First-principles data

According to DFT-HSE06, the H2V2O5(100) surface [No. 12] (thickness t = 6.0 Å) has a magnetic moment of 0.2 μ_B/atom.
According to HSE06+D3(BJ), the zirconium vanadium telluride Zr2VTe6 [No. 12] has a magnetic moment of 0.2 μ_B/atom.